triclinic copper mercury oxide Cu2HgO4 (P-1) by r2SCAN meta-GGA → computed smallest direct gap 0.74 eV